Calculated properties

* unsupported (111) nanosheet comprising 2 cationic layers of orthorhombic Pbcn-HfO₂, Miller indices referred to a 4.9 × 5.7 × 5.2 Å cell, clean surface: HSE06 on r²SCAN+rVV10 geometries (remark: not checked against measurements) surface energy (mean of both faces) 1.3 J m⁻², ΔE_tot w.r.t. the bulk P21/c phase 1063.3 meV per cation, ΔE_bulk of the parent phase relative to the m-phase (P21/c) 65.5 meV per cation, absolute electrostatic potential energy difference between the vacuum regions on either side of the slab 0.00 eV
* free-standing (210)-cut slab of Pbca TiO₂ (brookite) containing 5 layers of metal atoms, Miller indices referred to a 9.2 × 5.4 × 5.1 Å cell, clean surface: r²SCAN on r²SCAN+rVV10 geometries (remark: not checked against measurements) surface energy (mean of both faces) 0.9 J m⁻², absolute electrostatic potential energy difference between the vacuum regions on either side of the slab 0.00 eV
* unsupported (111) nanosheet comprising 2 cationic layers of orthorhombic Pca21-Hf₀.₅Zr₀.₅O₂, c-axis polarization, alternating hafnium and zirconium planes, uptake of 4 H₂O per face, negative face gaining 1 H⁺ from the positive face, both per 45 Å² cell: HSE06 on r²SCAN+rVV10 geometries (remark: not checked against measurements) surface energy (mean of both faces, relative to the crystal and free H2O at 0 K) -0.2 J m⁻², energy with respect to the bulk monoclinic (P21/c) phase and isolated H₂O at 0 K -60.1 meV per cation, ΔE_bulk of the parent phase relative to the m-phase (P21/c) 66.5 meV per cation, total adsorption energy E_ads of H₂O per cell, referenced to the clean film (negative = exothermic) -7.730 eV
* slab model of the monoclinic ZrO₂ (-101) surface (P21/c, free-standing, 8 cation layers), with 3 adsorbed HCl per face in a 35 Å² surface unit cell: r²SCAN+rVV10 (remark: not checked against measurements) surface energy (mean of both faces, relative to the crystal and free HCl at 0 K) -0.3 J m⁻², energy with respect to the bulk monoclinic (P21/c) phase and isolated HCl at 0 K -93.5 meV per cation, ΔE_ads per HCl vs. the bare slab (exothermic if negative) -1.467 eV